gas-phase ligand exchange Ru(C2H5)Cp(CO)2 + BH3 → RuHCp(CO)2 + BH2CH2CH3 by r2SCAN-D4//ωB97X-D3(BJ) (remark: not checked against measurements; part of the path wasn't followed, so the barrier may be higher) → Δ‡H at 298 K (singlet PES, referenced to separated reactants) 73.2 kJ mol⁻¹
bare Ru(0001), reaction Hf(NMe2)4 → C8H23HfN4* + H* (by C-H scission; Hf(NMe2)4 = tetrakis(dimethylamido)hafnium) at a full inhibitor layer of isopropanol (bound by iPrOH → C3H7O* + ½ H2; 3.8 per nm²), 1.57 nm² cell, gas at 10 Pa by transition-state theory on optB88-vdW//r2SCAN+rVV10 (remark: not checked against measurements; an unconfirmed saddle; assumes that the H is carried off; the inhibitors move aside, over an unknown barrier; with estimated vibrations) → log₁₀ of the net reaction rate per surface site (s⁻¹) at 150 °C, side reactions ignored -11.4, log₁₀ of the net reaction rate per surface site (s⁻¹) at 250 °C, side reactions ignored -10.5, log₁₀ of the net reaction rate per surface site (s⁻¹) at 350 °C, side reactions ignored -9.9